Computed values

| Crystal | Case | Theory | Remark | Quadrupole coupling C_Q of ¹⁷O [MHz] | Field-gradient asymmetry η |
|---|---|---|---|---|---|
| amorphous InGaZnO₄ quenched at 3 K/ps | O atom (bonded to 1 In, 1 Ga and 1 Zn; 2.88 Å from the defect) at an O vacancy holding two H (charge +2; as one H on metal and a hydroxyl; the missing O was bonded to 2 In, 1 Ga and 1 Zn; nearest metals Ga at 1.9 Å, Zn at 2.1 Å, In at 2.3 Å, In at 2.5 Å and Zn at 3.3 Å) | r²SCAN | such values missed their lab check; a learned potential made the glass; the sign means little, as η is near 1 | 5.29 | 0.93 |